Calculated properties

Compound & Symmetry & Theory & Mean Bader basin volume V$_{Bader}$ of Sc [Å3] & Mean Bader basin volume V$_{Bader}$ of B [Å3] & Mean Bader basin volume V$_{Bader}$ of S [Å3] \\
\hline
Sc3BS6 & Cmc21 & DFT (r2SCAN) & 10.4 & 4.0 & 25.2 \\